DFT results

DD-RSH-CAM run on rhombohedral LaAlAs₂O₆ (space group R3̄) finished: theoretical band gap = 5.11 eV
HISS run on trigonal NdAlSi₂ (space group P3̄m1), biaxial ε∥ = +1.6%, (0001) plane finished: theoretical band gap = 0.00 eV